DFT results

VRuO4 in Cmmm, +2% biaxial strain in the (001) plane, other dimensions held | GGA-PBEsol | density of states within about 0.2 eV of the Fermi level: 0.593 states/eV per atom | energy relative to the unstrained cell: 15.24 meV/atom | mean in-plane stress, positive in tension: 11.77 GPa
CSi3 in R3m, -2.4% biaxial strain in the (0001) plane | GFN1-xTB (tight binding) | density of states within about 0.2 eV of the Fermi level: 0.172 states/eV per atom | mean Fermi velocity: 4.001 10⁵ m/s | energy relative to the unstrained cell: 12.36 meV/atom | mean in-plane stress, positive in tension: -4.966 GPa
PtNiGeSi in Pmn21 | GGA-PBE | density of states within about 0.2 eV of the Fermi level: 0.306 states/eV per atom
Hf2AuAl3 in R-3m, +2.4% biaxial strain in the (11-20) plane | revTPSS | density of states within about 0.2 eV of the Fermi level: 0.686 states/eV per atom
PtCo2Ni in P3m1 | GGA-PBEsol | density of states within about 0.2 eV of the Fermi level: 0.878 states/eV per atom | mean Fermi velocity: 3.546 10⁵ m/s | spin polarisation near the Fermi level: -60.26 % | largest spin moment on one atom: 1.752 μB
AuAlSe2 in P3m1 | PBE+D3(BJ)+SOC | density of states within about 0.2 eV of the Fermi level: 0.197 states/eV per atom | mean Fermi velocity: 3.119 10⁵ m/s
NiCuAl2 in P4/mmm | GGA-PBE | density of states within about 0.2 eV of the Fermi level: 0.238 states/eV per atom | mean Fermi velocity: 8.943 10⁵ m/s
PbSiGe2 in R3m | GGA-PBEsol | density of states within about 0.2 eV of the Fermi level: 0.147 states/eV per atom | mean Fermi velocity: 5.882 10⁵ m/s
FeCoMnNi in Pmmm, +2% uniaxial strain along [100], other dimensions held | LDA | density of states within about 0.2 eV of the Fermi level: 1.528 states/eV per atom | mean Fermi velocity: 2.343 10⁵ m/s | spin polarisation near the Fermi level: 38.26 % | largest spin moment on one atom: 1.693 μB
HfZrN2 in P-6m2 | optB88-vdW | density of states within about 0.2 eV of the Fermi level: 0.269 states/eV per atom | mean Fermi velocity: 6.093 10⁵ m/s
FePtNi3 in I4mm, +2% biaxial strain in the (001) plane, other dimensions held | GGA-PBE | density of states within about 0.2 eV of the Fermi level: 1.399 states/eV per atom | spin polarisation near the Fermi level: -69.82 % | largest spin moment on one atom: 2.818 μB | energy relative to the unstrained cell: 12.55 meV/atom | mean in-plane stress, positive in tension: 7.911 GPa
Mo6GaAs in Pm-3, +2% biaxial strain in the (001) plane | GGA-PBEsol (remark: doubtful) | density of states within about 0.2 eV of the Fermi level: 0.497 states/eV per atom